Calculated properties

Crystal & Case & Method & Remark & Bond length N-Si [Å] & Bond length N-Hf (to the adsorbate) [Å] \\
\hline
β-Si3N4(0001) with 6.0 NH2 and 6.0 NH per nm² & surface N atom (bonded to 2 Si, and to Hf of the adsorbate; 1.5 Å below the adsorbate-free surface's top heavy atom) beside the adsorbed product of the step N-HfCl2(NH2)* + NH3 → N-HfCl(NH2)2* + HCl (earlier: HfCl4 binds at N-H and loses Cl as HCl, then NH3 replaces the grafted group's Cl with NH2, releasing HCl), coverage 0.67 per nm² & r²SCAN+rVV10 & the product may have lower forms & 1.69 & 2.15 \\